DFT results

The reaction [C6H15O3Si]* + Ru(PhEt)(Et-chd) → [C6H15O3Si]Ru(PhEt)* + Et-chd (Ru(PhEt)(Et-chd) = (1-ethyl-1,4-cyclohexadiene)(ethylbenzene)ruthenium) at a full inhibitor layer of trimethoxy(propyl)silane (bound by Si(nPr)(OMe)3 → SiC6H15O3* + ½ H2; 1.9 per nm²) on clean Ru(0001) (1.57 nm² cell) was studied in rev-vdW-DF2//r²SCAN+rVV10 (remark: not checked against measurements; from a constrained structure, not a true saddle; the products lie above the transition state), where its transition-state energy relative to the separated reactants equals 1.89 eV.